{"compound": "(2×2)-O/Ru(0001) (0.25 ML, hcp hollow)", "system": "surface Ru atom (bonded to 9 Ru, and to Br of the adsorbate; 1.2 Å below the adsorbate-free surface's top heavy atom; one of 4 alike) beside reacted SiBr4 (split into Br2Si (on O and Ru) and 2 × Br (on Ru)), θ = 0.99 nm⁻²", "method": "r2SCAN on r2SCAN+rVV10 geometries", "remark": "other products may be lower", "Bader atomic charge q(Ru) in the electronic ground state [e]": 0.08, "final-state Bader charge of Ru, including the core-hole charge [e]": -0.21, "difference between the highest and lowest initial-state Ru 3d5/2 shifts of like atoms [eV]": 0.22}